DFT results

| Compound | Case | Functional | Remark | Energy relative to 0.5 perovskite SrTiO3 + 0.5 perovskite BaTiO3 [meV per formula unit] |
|---|---|---|---|---|
| SrTiO3/BaTiO3 superlattice (perovskite structure, (001) orientation) | alternating layers 2 and 2 cation planes thick, mechanically free | HSE06 on r2SCAN+rVV10 geometries | not checked against measurements | 19.8 |